First-principles data

r2SCAN with HSE06 band edges predicts that V_Sb in AlHf2Pd2Sb [I-42d, tetragonal] has an unpaired-spin count for q = +1 of 0.00 and an unpaired-spin count for q = 0 of 1.
PBE0 predicts that Mg on Si's site next to interstitial K in alpha-quartz SiO2 [P3221] has an E_b (> 0 is attractive) for (Mg_Si–K_i)[0] from Mg_Si[−] + K_i[+] of 1.83 eV and an E_b (> 0 is attractive) for (Mg_Si–K_i)[−] from Mg_Si[2−] + K_i[+] of 2.61 eV.
r2SCAN with HSE06 band edges predicts that N on O's site in Zr3TiO8 [I-42m] (site 8i at 0.22 0.22 0.41, in the growth that favours it most) has an E_f(q = +3, E_F = E_VBM) of -3.48 eV, an E_f(q = +2, E_F = E_VBM) of -1.59 eV, an E_f(q = 0, E_F = E_VBM) of 2.89 eV and an E_f(q = -1, E_F = E_VBM) of 4.45 eV.
r2SCAN+rVV10 predicts that the (110) facet of ordered Mg0.25Hg0.75Te [P-43m, cubic] (MgHgTe2 termination above Hg2Te2, from the bulk band edges) has an ionisation energy of 5.26 eV.
hybrid DFT (HSE06) gives the (100) facet of Ba2BiLaO6 [C2/m, monoclinic] (2 O termination above LaBi, from the bulk band edges) an ionisation energy of 5.86 eV.
hybrid DFT (HSE06) gives the (010) facet of Al(OH)2Br·2H2O [C2/c, monoclinic] (2 H termination above 2 O, from the bulk band edges) an ionisation energy of 7.46 eV.
r2SCAN+rVV10 with HSE06 band edges predicts that Cr_Ga in GaPSiSr2 [P2_1/m, monoclinic] (in the growth that favours it most) has a defect formation enthalpy with the Fermi energy at midgap of 1.28 eV.
r2SCAN with HSE06 band edges predicts that Si_N in wurtzite-derived Mg2N3P (site 8b at 0.14 0.2 0.55) has a transition level ε(3+/2+) measured from the VBM of 0.51 eV, a transition level ε(3+/2+) measured down from the CBM of 4.55 eV, a transition level ε(2+/+) measured from the VBM of 1.26 eV, a transition level ε(2+/+) measured down from the CBM of 3.80 eV, a transition level ε(+/0) measured from the VBM of 1.49 eV and a transition level ε(+/0) measured down from the CBM of 3.58 eV.
r2SCAN+rVV10 predicts that BrC2ClGd2 [Cm, monoclinic] has an atomic volume of 21.2 Å³/atom.
r2SCAN with HSE06 band edges predicts that interstitial H in Mg2C3 [C2/m] has an unpaired-spin count for q = +1 of 0.00, an unpaired-spin count for q = 0 of 1 and an unpaired-spin count for q = -1 of 0.00.
DFT (r2SCAN) gives a disordered solid solution of VxNb1−xB2 (x = 0.5) [P6/mmm, hexagonal] an avg. NN spacing (V–B) of 2.35 Å and an avg. NN spacing (Nb–B) of 2.40 Å.
PBE0 predicts that Li_Ga-Be_Ga in β-Ga2O3 [C2/m, monoclinic] (remark: the host may rearrange around Be_Ga–Li_Ga(+2); the host may rearrange around Be_Ga–Li_Ga(+1)) has a transition level ε(2+/+) measured from the VBM of 0.85 eV.
DFT (r2SCAN) predicts that the (111) surface of MnRh [Pm-3m] (ending in Mn over Rh) has a work function Φ of 3.95 eV.
r2SCAN+rVV10 gives ordered Sn0.75Ge0.25Te [P4/mmm, tetragonal] a distance between the nearest germanium and tellurium atoms of 3.01 Å and a distance between the nearest tin and tellurium atoms of 3.08 Å.
r2SCAN with HSE06 band edges gives Sr2ZrO4 [Pbam] (remark: only lower bounds) a p-type doping limit above the VBM of 1.09 eV and an n-type Fermi-level limit below the conduction band edge of 0.19 eV.
r2SCAN with HSE06 band edges predicts that Ag on Dy's site in Dy3AgGeS7 [P63] (in the growth that favours it most) (remark: further charges may be stable) has a defect formation enthalpy with the Fermi energy at midgap of 0.37 eV.